First-principles data

PBEsol+D3(BJ) run on ordered CdI1.5Cl0.5 in R-3m, -0.8% equibiaxial strain in (0001) finished: electron effective mass = 0.43 m0